Formula  Symmetry  Case  Method  Ionization potential (IP) [eV]
S7 Se1 Zr4  No. 8  freestanding sheet, layer count 1  r2SCAN  6.61
Y2NiZnO6  R-3  (11-20) surface, 8.1 Å film  vdW-DF2  6.63
Al2 As1 Ga1 P2(010)  No. 44  d_slab = 3.9 Å  rev-vdW-DF2  5.88
Br3 Rb2 Tl1(001)  No. 71  d_slab = 14.3 Å  TASK  5.25
Cs2PdS2  Cmc21  (110) surface, 10.6 Å film  r2SCAN  2.13
Cd1 Cl1 O2 Sb1(010)  No. 11  d_slab = 8.0 Å  r2SCAN  6.19
BaSrSi  F-43m  (110) surface, 5.5 Å film  PBEsol  2.52
YFBr2  -  I substituting for Br in a sheet, 1 in 18  r2SCAN  7.40
N1 Nb1(110)  No. 109  d_slab = 7.1 Å  HSE06  2.87
Ge1 O8 Sr1 V2(100)  No. 12  d_slab = 8.4 Å  HSEsol  7.44
C3 Ge1 Si4(110)  No. 26  d_slab = 8.6 Å  PBEsol  5.26
Cs1 In1 P2 Zn1(010)  No. 12  d_slab = 8.3 Å  BEEF-vdW  3.92